DFT results

Task: estimate the HSE06 result for Rb3AuO [Pm-3m] (on the lattice of K3AuO).
Answer: calculated Eg 0.8 eV

Q: What does HSE06 give for tetragonal AlGaZn2Ca [#119]?
A: The calculated Eg is 0.0 eV.

Task: estimate the r2SCAN+SOC result for trigonal In2Ag2MgSr [#164] (+4.5% shear deformation between [1-100] and [0001]).
Answer: calculated Eg 0.0 eV

Task: estimate the r2SCAN+rVV10 result for PtMn3B2 [Fmm2].
Answer: ΔHf -0.3 eV atom⁻¹

Task: estimate the PBEsol result for orthorhombic Al4CuRu3 [#47].
Answer: electron-phonon resistivity at 300 K 6 μΩ-cm

Task: estimate the r2SCAN+rVV10 result for tetragonal PbO (remark: without LO-TO splitting).
Answer: highest Γ-point phonon frequency 421 cm-1

Task: estimate the MACE-MPA-0 (machine-learned potential) result for rhombohedral Cd4RbP2As [#166] (biaxially strained by +1.5% in the (0001) plane).
Answer: atomic volume 27 Å3/atom

Task: estimate the r2SCAN result for orthorhombic Al2GaCuLa [#44] (lattice fixed to that of LaPdGaAl2).
Answer: electron-phonon resistivity at 300 K 20 μΩ-cm

Q: What does r2SCAN give for half-Heusler PtTiGe [#216] (biaxially strained by -1.5% in the (110) plane)?
A: The ΔE vs. the undeformed cell is 7.406 meV atom⁻¹ and the average in-plane stress (tensile positive) is -4.632 GPa.

Q: What does WC give for rhombohedral SnGe2C5 [#160] (remark: doubtful: it includes the strain energy of another functional's geometry)?
A: The ΔHf is 1.0 eV atom⁻¹.

Q: What does r2SCAN give for Cr6S [P-31m]?
A: The ΔHf is 0.6 eV atom⁻¹.

Q: What does HSE06 give for white tin (Sn) (uniaxially strained by -1.2% along [100])?
A: The calculated Eg is 0.0 eV.
Experiment gives unstrained Sn (I41/amd) a band gap of 0 eV (a metal, no gap).

Q: What does HSEsol+SOC give for monoclinic Au3CuBa8 [#12] (remark: doubtful: it includes the strain energy of another functional's geometry)?
A: The mixing energy relative to Ba2Cu and Ba2Au in the I4/mmm structure is -2.691 meV atom⁻¹.

Task: estimate the PBEsol result for hexagonal FeB [#187] (biaxially strained by +0.75% in the (11-20) plane).
Answer: density of states within about 0.2 eV of the Fermi energy 0.449 states/eV per atom, mean carrier speed at the Fermi energy 3.557 10⁵ m/s, ΔE vs. the undeformed cell 1.704 meV atom⁻¹ and average in-plane stress (tensile positive) 4.607 GPa

Q: What does HSE12s give for NbIrPb [F-43m]?
A: The calculated minimum direct band gap is 1.954 eV.

Q: What does GW (G₀W₀@r2SCAN) give for hexagonal AlNaAsH [#186] (uniaxially strained by +1% along [11-20])?
A: The calculated Eg is 3.1 eV.

Q: What does PET-OMAD-S (machine-learned potential) give for trigonal TiSiC2 [#156]?
A: The c44 is 65.66 GPa, the Poisson's ratio (Hill) is 0.308, the isotropic aggregate VP is 8.948 km/s, the isotropic aggregate VS is 4.717 km/s and the θD from the mean sound velocity is 693.8 K.

Task: estimate the HISS result for CuZnAl4 [I41/amd].
Answer: density of states within about 0.4 eV of the Fermi energy 0.210 states/eV per atom

Q: What does HSE06 give for pyrite-type SnO2 [#205] (uniaxially strained by +1% along [111])?
A: The calculated Eg is 2.6 eV.
Experiment gives unstrained SnO2 (P42/mnm) a band gap of 3.6 eV (bulk).

Task: estimate the PET-MAD-S 1.6 (machine-learned potential) result for monoclinic Cu2Ba2STeSe [#8].
Answer: frequency of the lowest Γ-point optical mode (negative values denote imaginary frequencies) 50.37 cm-1

Task: estimate the PBEsol result for cubic NiSi2 [#225] (biaxially strained by +3.6% in the (111) plane).
Answer: electron-phonon resistivity at 300 K 12 μΩ-cm
When unstrained NiSi2 (Fm-3m) is measured, the resistivity is 50 μΩ cm.

Q: What does MACE-MPA-0 (machine-learned potential) give for rhombohedral MoVF6 [#148] (uniaxially strained by +1.5% along [11-20]) (remark: without LO-TO splitting)?
A: The highest Γ-point phonon frequency is 540 cm-1.

Task: estimate the PBEsol result for FrRb2Ag3Bi2 [R-3m] (remark: doubtful).
Answer: static dielectric constant ε0 15

Task: estimate the r2SCAN result for tetragonal SrBa2SiO5 [#140].
Answer: electron effective mass m* 1.15 m₀